Simulation summary

amorphous InGaZnO4 (cooled at 270 K/ps), O atom (of a hydroxyl; neighbours In at 2.15 Å (which has 5 O), In at 2.19 Å (6 O); H at 0.972 Å; 0.97 Å from the defect) at interstitial H (charge +1; as a hydroxyl; nearest metals Zn at 2.6 Å, In at 2.6 Å, In at 2.7 Å, Ga at 3.4 Å and Ga at 3.4 Å); HSE06 on r2SCAN geometries (remark: such values missed their lab check; a learned potential made the glass); C_Q(¹⁷O): -6.23 MHz; electric field gradient asymmetry parameter: 0.44